First-principles data

tetragonal MoAl(100) slab in P4/nmm, #129, 9.6-Å-thick slab; r2SCAN+SOC; surface energy γ 2.71 J/m²
monoclinic Rb₅Cl₄I(100) slab in C2/m, #12, 20.5-Å-thick slab; PET-OMat-S (machine-learned potential); surface energy γ 0.21 J/m²
orthorhombic Y₃Au₂Zn₃(010) slab in Cmcm, #63, 10.3-Å-thick slab; r²SCAN; surface energy γ 1.03 J/m²
SrCa4Mg in P4/mmm, (110) surface, 8.5 Å film; r2SCAN+SOC (remark: doubtful: it includes the strain energy of another functional's geometry); surface energy γ 0.50 J/m²
monoclinic AgAs₂(110) slab in P2₁/c, #14, 11.9-Å-thick slab; GGA-PBEsol; surface energy γ 0.64 J/m²
InBNP in Cm, (010) surface, 6.0 Å film; r²SCAN (remark: doubtful: the cells may differ in a second way, such as a distortion that only some of them made, so their differences needn't come from the stated change); surface energy γ -0.07 J/m²
rhombohedral K₂HF(101̄0) slab in R3̄m, #166, 6.7-Å-thick slab; HISS (remark: doubtful: it includes the strain energy of another functional's geometry); surface energy γ 0.45 J/m²
rhombohedral Cs₂InBiI₆(101̄0) slab in R3̄, #148, 7.7-Å-thick slab; HSE; surface energy γ 0.09 J/m²
half-Heusler NaCdAs(110) slab, 4.6-Å-thick slab; r2SCAN+rVV10; surface energy γ 0.45 J/m²
rhombohedral Sc₂SeS(112̄0) slab in R3m, #160, 5.5-Å-thick slab; GGA-PBEsol; surface energy γ 1.22 J/m²
trigonal Rb₂RhF₆(112̄0) slab in P3̄m1, #164, 5.9-Å-thick slab; r2SCAN+D3(BJ) (remark: doubtful: it includes the strain energy of another functional's geometry); surface energy γ 0.43 J/m²
Mg6Ga2N in Fm-3m, (111) surface, 9.9 Å film; HSE (remark: doubtful: it includes the strain energy of another functional's geometry); surface energy γ 0.71 J/m²
tetragonal Pt (platinum) in I4/mmm, #139, (110) surface, 11.9-Å-thick slab; MEAM (force field); surface energy γ 1.14 J/m² [experiment: Pt (Fm-3m): mean surface energy 2.28 J/m² (at the melting point)]
orthorhombic Pb₃S₂Se(100) slab in Immm, #71, 4.2-Å-thick slab; DFT-LDA (remark: doubtful: it includes the strain energy of another functional's geometry); surface energy γ 0.36 J/m²
Ga3NP2 in Imm2, (010) surface, 5.5 Å film; GGA-PBEsol; surface energy γ 1.05 J/m²
NaTl2CrCl6 in P-3m1, (11-20) surface, 6.9 Å film; GGA-PBEsol; surface energy γ 0.10 J/m²
GaAlBAs3 in Cm, (010) surface, 9.4 Å film; r²SCAN; surface energy γ 0.74 J/m²
orthorhombic Ta₃WMo₂(100) slab in Cmmm, #65, 11.5-Å-thick slab; HSEsol+SOC (remark: doubtful: it includes the strain energy of another functional's geometry); surface energy γ 3.07 J/m²
matlockite-type BaFI in P4/nmm, (100) surface, 9.2 Å film; PET-OMAD-S (machine-learned potential); surface energy γ 0.32 J/m²
EuSnF7 in P21, (001) surface, 8.1 Å film; GGA-PBEsol; surface energy γ 0.48 J/m²
tetragonal CdZn₄O₅(100) slab in I4̄, #82, 3.7-Å-thick slab; GGA-PBEsol; surface energy γ 1.68 J/m²
tetragonal BaCuCrAs₂(100) slab in I4̄m2, #119, 4.1-Å-thick slab; PET-OMat-S (machine-learned potential); surface energy γ 0.68 J/m²
hexagonal Rb₂KAs(0001) slab in P6₃/mmc, #194, 10.7-Å-thick slab; SevenNet-0 (machine-learned potential); surface energy γ 0.06 J/m²
tetragonal RhAuIn₄(101) slab in P4/mmm, #123, 14.8-Å-thick slab; SevenNet-0 (machine-learned potential); surface energy γ 0.50 J/m²